clean surface of InGaZnO₄ in the amorphous phase, O atom (in C6H15O3Si; bonded to C and Si, and to Zn of the surface) of reacted Si(OEt)4 (split into C6H15O3Si (on O and Zn) and C2H5O (on Zn)), adsorbed at an areal density of 0.86/nm² by r²SCAN on r²SCAN+rVV10 geometries (remark: one small patch, and a learned potential made the glass; other products may be lower) -> Bader atomic charge q(O) in the electronic ground state -1.38 e, Bader charge of O with the core hole (hole charge included) -0.81 e, Bader electron gain ΔN of the adsorbate in response to core ionization (overestimates the transferred charge) 0.16
gaseous TiCl(OMe)⁻, doublet, anion of: chloro(methoxo)titanium by r²SCAN-D4//ωB97X-D3(BJ) -> electronic spin-state splitting E_quartet − E_doublet 0.14 eV
H₁₂Si₁₀₈ model of a-Si:H with 10% H, one CO molecule by transition-state theory on rev-vdW-DF2 on r²SCAN+rVV10 geometries (remark: not checked against measurements; a learned potential made the glass; for the intact gas, which may also react with the glass; may be too low, as a cell with no path isn't counted; uncertain by an order of magnitude or more; a real film may be far more permeable; in some cells the gas is partly an ion, which semilocal DFT favours) -> log10 of the permeability coefficient in mol/(m·s·Pa) at infinite dilution and 25 °C, median over 2 simulation cells -46.1, log10 of the permeability coefficient in mol/(m·s·Pa) at infinite dilution and 200 °C, median over 2 simulation cells -34.8, log10 of the permeability coefficient in mol/(m·s·Pa) at infinite dilution and 400 °C, median over 2 simulation cells -29.1
anatase-type TiO₂ with Si occupying 2 of the Ti sites in 8 formula units, a single unstressed quasi-random cell by HSE06 on r²SCAN+rVV10 geometries (remark: the same calculation in r2SCAN+rVV10 missed its lab check; these methods wrongly put other TiO2 phases below rutile) -> energy relative to rutile -54.0 meV per formula unit
(2×1)-O/W(110) with 1/2 ML of O at 3-fold sites, reaction H2 → H* + H* (on the surface's metal atoms), 1.13 nm² supercell by r²SCAN+rVV10 -> H-H distance at the transition state, for a bond that the reaction breaks 0.76 angstrom, lower bound for the imaginary normal-mode frequency of the first-order saddle point 266 cm-1
CH₃C(C)CH₂* dissociation to CH₃C(C)CH* + H* on the (110) face of the γ phase of TiAl, Al-terminated by harmonic transition-state theory on rev-vdW-DF2 (remark: this method missed its lab check on barriers) -> log10 k_fwd (s⁻¹) at 200 °C 7.3, log10 k_fwd (s⁻¹) at 300 °C 8.2, log10 k_fwd (s⁻¹) at 400 °C 8.9, log10 of the reverse rate constant in s⁻¹ at 300 °C, per site at unit coverages 3.9
a-HfO₂ slab with 6.7 surface OH per nm², reaction O-H* + Hf(NMe2)4 → O-Hf(NMe2)3* + HNMe2 (Hf(NMe2)4 = tetrakis(dimethylamido)hafnium) at a full inhibitor layer of 1,2,4-triazole (bound by triazole + OH* → C2H2N3* + H2O; 4.2 per nm²), less one molecule per cell,, lateral cell area 1.19 nm², under 10 Pa of gas by transition-state theory on ωB97M-V//r²SCAN+rVV10 (remark: not checked against measurements; from a constrained structure, not a true saddle; one patch of a glass that a learned potential made; the top may be a constrained point on the way into the layer; with estimated vibrations) -> log10 of the net rate per site in s⁻¹ at 150 °C, ignoring competing reactions -1.2, log10 of the net rate per site in s⁻¹ at 250 °C, ignoring competing reactions -2.5, log10 of the net rate per site in s⁻¹ at 350 °C, ignoring competing reactions -3.3
adsorbate-free (111) surface of CoSi₂ with Si/Co/Si as its top three atomic layers, C atom (bonded to 2 H, C and Al; one of 2 alike) of intact adsorbed AlEt3, adsorbed at an areal density of 0.91/nm² by r²SCAN+rVV10 (remark: at best metastable, as a reacted form is lower) -> d_min(C–H) 1.09 angstrom, maximum C–H bond length 1.10 angstrom, bond distance R(C–C) 1.53 angstrom, interatomic distance between bonded C and Al atoms 1.99 angstrom, perpendicular height above the outermost heavy atom of the adsorbate-free substrate 3.2 angstrom
a-TiO₂ slab with 4.1 surface OH per nm², tricarbonyl(trimethylenemethane)ruthenium adsorbed on a full inhibitor layer of acetic acid (bound by AcOH + OH* → C2H3O2* + H2O; 4.1 per nm²), less one molecule per cell,, 1.46 nm² supercell by transition-state theory on r²SCAN+rVV10 (remark: not checked against measurements; one patch of a glass that a learned potential made; with estimated vibrations) -> Arrhenius activation energy for molecular desorption (250 °C) 0.68 eV, log10 of the prefactor of molecular desorption in s⁻¹ at 250 °C 17.6, base-10 logarithm of the rate constant for desorption of the intact molecule in s⁻¹ at 150 °C 9.4, base-10 logarithm of the rate constant for desorption of the intact molecule in s⁻¹ at 250 °C 11.0, base-10 logarithm of the rate constant for desorption of the intact molecule in s⁻¹ at 350 °C 12.0
SiH₄ on α-cristobalite SiO₂(101) with 4.9 F/nm², not dissociated, surface concentration 0.61E14 cm-2 by RPA+rSE@PBEsol//r²SCAN+rVV10 (remark: not checked against measurements) -> E_ads (negative for stable adsorption) -0.18 eV
free pair of neutral scandium and chromium atoms, state: lowest found, energy reference: free atoms by scalar-relativistic r²SCAN (remark: not checked against measurements) -> interatomic potential energy U(r) at r = 1.1 Å 36.75 eV, interatomic potential energy U(r) at r = 1.2 Å 21.77 eV, interatomic potential energy U(r) at r = 1.3 Å 12.45 eV, interatomic potential energy U(r) at r = 1.4 Å 6.730 eV, interatomic potential energy U(r) at r = 1.5 Å 3.193 eV, interatomic potential energy U(r) at r = 1.6 Å 1.269 eV
free pair of neutral arsenic and krypton atoms, for the lowest-energy unrestricted determinant found by scalar-relativistic r²SCAN -> net number of unpaired spins at a separation of 3.5 Å 3, net number of unpaired spins at a separation of 3.75 Å 3
reaction cyclo[C(CF3)CHC(CF3)OSiO]* → SiOC(CF3)(CHC(CF3)(O))* on Rh(211) by RPBE//rev-vdW-DF2 -> activation barrier relative to the adsorbed reactant 0.36 eV
an O vacancy with added S near the interface of amorphous SiO2 on amorphous InGaZnO4 (model 2), 0.5 Å into the amorphous InGaZnO4 from interface 1 by TASK (remark: one site in one model; one charge is only metastable; the glass itself may hold the carrier; includes a wider rearrangement of the stack; an unsure charge correction; the same calculation in HSE06 missed its lab check) -> thermodynamic transition level ε(+3/+2) relative to the valence band maximum of amorphous InGaZnO₄ -0.08 eV
cristobalite-like GeSe₂ (space group I-42d), In dopant on a Ge site (In_Ge), optimal growth conditions for doping, In at -1.68 eV and Ge at -0.9 eV on a chemical-potential scale where the pure elements are 0 by r²SCAN+rVV10 with HSE06 band edges (remark: not checked against measurements) -> E_form at the VBM (q = 0) 1.00 eV, E_form at the VBM (q = -1) 1.44 eV, defect formation energy E^f for a mid-gap Fermi level 0.25 eV
one Ar atom on free-standing graphene with a 21.8° tilt boundary of pentagons and heptagons by transition-state theory on rev-vdW-DF2 on r²SCAN+rVV10 geometries (remark: not checked against measurements; bonds of the sheet break open; rough, by a factor of ten or more; no tunnelling) -> log10 of the permeation rate per pore in s⁻¹ from the gas at 1 bar and 25 °C -241.0, log10 of the permeation rate per pore in s⁻¹ from the gas at 1 bar and 400 °C -103.6
vacancy-compensated antipolar Pbca-HfO₂ (6.25 cation% La, 6.25 cation% Gd, 3.12% of O sites vacant), fully relaxed Hf₂₈La₂Gd₂O₆₂ supercell, one special quasi-random structure by r²SCAN+rVV10 -> effective coordination of O atoms 3.3, average bond distance of O to its bonded neighbors 2.140 angstrom
dissociative electron capture by gaseous TiOBr to give TiBr⁻ and atomic oxygen by CCSD(T)//ωB97X-D3(BJ) (remark: not checked against measurements; some of this molecule's thresholds have a large triples correction) -> 0 K thermochemical limit for the reaction 5.91 eV
Ga-Zn-O in the amorphous phase (Ga:Zn at. ratio 1:5), O atom (of a hydroxyl; neighbours Ga at 1.93 Å (which has 4 O), Zn at 2.12 Å (4 O), Zn at 2.37 Å (3 O); H at 0.979 Å; 0.98 Å from the defect) at interstitial H (charge -1; as a hydroxyl; nearest metals Zn at 2.3 Å, Zn at 2.4 Å, Ga at 2.5 Å, Zn at 2.5 Å and Zn at 2.6 Å) by LAK ΔSCF on r²SCAN geometries (remark: a learned potential made the glass; it may ionize in a larger cell; metals trap two of the electrons, and in HSE06 such forms are almost never as stable as charge +1; includes a lasting rearrangement of the glass; without the cell's charged background, about 0.2 eV higher per unit of positive charge) -> O 1s core-level shift (CLS) from the mean O binding energy in the pristine film 1.49 eV
gaseous Ti(NH2)⁺, triplet, cation of: amidotitanium by ωB97X-D3(BJ) -> stockholder (Hirshfeld) charge on Ti 1.08 e, Hirshfeld fragment charge of the amide (NH2) ligand -0.08 e, net Hirshfeld spin population at the Ti site 1.99, Hirshfeld spin population ρ_s(amido) 0.01
gas-phase dissociation AlH2(vinyl) → AlH(vinyl) + H by B2GP-PLYP-D3(BJ)//ωB97X-D3(BJ) (remark: not checked against measurements) -> ΔE_diss(0 K) 3.55 eV
O-site N dopant in amorphous InGaZnO (In/Ga/Zn = 3/1/1), O site, originally CN = 3 with r(O–In) = 2.03, 2.06, 2.09 Å, E_C − E_F = 0, w.r.t. ½N₂ and ½O₂ by DD-PBE0 (remark: a learned potential made the glass; not checked against measurements, and a related check on crystals missed; one site in one model) -> formation energy of the defect in the +1 charge state 5.21 eV, formation energy of the defect in the -1 charge state 4.18 eV
Σ3 (111)[1-10] symmetric tilt grain boundary in CsCl-type NiAl, extension normal to the interface at 0 K, in-plane cell vectors frozen, 32-site bicrystal, minimum width 4.0 Å, interfaces 14 Å apart, 450 eV kinetic energy cutoff, strain relative to the solute-free bicrystal length, tensile stress positive by PBEsol -> stress along the loading direction at 0% strain 0.0 GPa, stress along the loading direction at 3% strain 8.1 GPa, stress along the loading direction at 6% strain 14.1 GPa, stress along the loading direction at 9% strain 18.3 GPa, stress along the loading direction at 12% strain 21.2 GPa, stress along the loading direction at 15% strain 23.3 GPa
a-InGaZnO (In:Ga:Zn = 2:2:1), O atom (bonded to 1 In, 1 Ga and 2 Zn; 3.61 Å from the defect) at interstitial H (charge +1; as a hydroxyl; nearest metals Ga at 2.4 Å, In at 2.5 Å, Ga at 2.5 Å, Zn at 2.6 Å and Ga at 2.9 Å) by r2SCAN (remark: not checked against measurements; a learned potential made the glass; without the cell's charged background, about 0.2 eV higher per unit of positive charge; with the core hole its sign may differ) -> initial-state O 1s core-level binding energy shift relative to the O average in the defect-free film 0.44 eV, initial-state O 1s core-level shift (CLS) from the same atom's binding energy in the pristine structure 0.09 eV
4H-SiC (space group P6₃mc), pair made of a C vacancy defect and a B dopant on a Si site (Vac_C–B_Si), 4H polytype, charge +1, C3v symmetry, local vibrational mode: the only one, mostly of atoms other than the defect's B, 2-fold degenerate, in a phonon gap by r2SCAN (remark: its lab check passed, but had no case like this) -> harmonic frequency ω 692 cm-1, harmonic vibrational frequency with the defect's ¹¹B replaced by ¹⁰B 694 cm-1
NiSi (space group Pnma), freestanding (010) thin film (t = 1.17 nm), 7-atomic-layer slab, ordered N adsorption on the top side at a coverage of 3.5 × 10¹⁴ atoms/cm², conduction along [100] at 300 K by r2SCAN (remark: not checked against measurements) -> ballistic conductance per unit width for a Fermi level shift of -0.2 eV 6.88 G₀/nm, ballistic conductance per unit width for a Fermi level shift of -0.1 eV 6.84 G₀/nm, ballistic conductance per unit width for a Fermi level shift of +0.1 eV 7.34 G₀/nm, ballistic conductance per unit width for a Fermi level shift of +0.2 eV 7.69 G₀/nm
vapor-phase conversion of Si(CH₃)₄ and BH₃ into SiH(CH₃)₃ and BH₂CH₃ by exchange of ligands by transition-state theory with Eckart tunneling on PW6B95-D3(BJ)//ωB97X-D3(BJ) (remark: not checked against measurements) -> log₁₀[k_∞(100 °C)/(cm³ molec⁻¹ s⁻¹)] -19.8, log₁₀[k_∞(200 °C)/(cm³ molec⁻¹ s⁻¹)] -18.4, log₁₀[k_∞(300 °C)/(cm³ molec⁻¹ s⁻¹)] -17.5, log₁₀[k_∞(400 °C)/(cm³ molec⁻¹ s⁻¹)] -16.9
defect complex V_O + 2 Cl near the heterointerface of an amorphous Al₂O₃ film on amorphous InGaZnO₄, 0.2 Å deep in a-InGaZnO₄, measured from interface 1 by r2SCAN (remark: one site in one model; the glass itself may hold the carrier; the same calculation in HSE06 missed its lab check) -> thermodynamic transition level ε(+2/0) relative to the valence band maximum of amorphous InGaZnO₄ 0.50 eV
cubic diamond (C), Na at a substitutional site (Na_C), defect density 1e20 cm-3, +1 charge state, 2 unpaired spins, electron-phonon scattering not included by r²SCAN + T-matrix and Boltzmann transport (remark: this method missed its lab check on dopants that give free carriers; leaves out scattering by the defect's spin or reorientation; rough, as its spin state depends on the k-points) -> lattice thermal conductivity κ_L at room temperature in the mass-only approximation for defect scattering 1290 W/mK, LTC at room temperature with the defect modelled solely by changes in interatomic force constants 575 W/mK
N at the (11-22)[1-100] symmetric tilt grain boundary in hcp Ru, 1.06 solute atoms per nm² by RPBE (remark: the same calculation in r2SCAN missed its lab check) -> lowest segregation energy E_seg,min with respect to the most stable solute site in bulk Ru (negative if bound) -0.63 eV
a 6-atom Pt cluster on monolayer WSe2, unreacted with the surface by rev-vdW-DF2 (remark: the same calculation in r2SCAN+rVV10 missed its lab check; the program warned about an electronic state) -> energy of the heaped or upright form less the flat-lying form -1.13 eV
polar orthorhombic HfO₂ (space group 29) with a cation-site Si fraction of 6.25%, at zero stress, single quasirandom Hf₃₀Si₂O₆₄ supercell without domain walls, tensor axes: 1 long axis, 3 along P (P = 0 in fluorite) by r²SCAN+rVV10 (remark: not checked against measurements) -> thin-film piezoelectric coefficient d33,f along c, substrate-clamped -4.95 pm/V